bare Ru(0001), tetrakis(dimethylamido)hafnium adsorbed on a full inhibitor layer of 2,2,6,6-tetramethyl-3,5-heptanedione (enol) (bound by Hthd → C11H19O2* + ½ H2; 1.9 per nm²), less one molecule per cell,, 1.57 nm² cell; transition-state theory on optB88-vdW//r2SCAN+rVV10 (remark: not checked against measurements; with estimated vibrations); activation energy for molecular desorption from the Arrhenius equation at 250 °C: 1.47 eV; base-10 logarithm of the rate constant for desorption of the intact molecule in s⁻¹ at 150 °C: 6.0; base-10 logarithm of the rate constant for desorption of the intact molecule in s⁻¹ at 250 °C: 9.4; base-10 logarithm of the rate constant for desorption of the intact molecule in s⁻¹ at 350 °C: 11.7
Si(OEt)4 adsorbed on Si(110), with one H on each top Si atom, associative (non-dissociative) adsorption at 0.80 nm⁻²; rev-vdW-DF2//r2SCAN+rVV10 (remark: not checked against measurements); adsorption energy (negative if bound): -0.60 eV